Computed values

rhombohedral yttrium indium sulfide (YInS3) (R3m, #160) by r²SCAN+rVV10 → mean electron mass within the layers 0.23 mₑ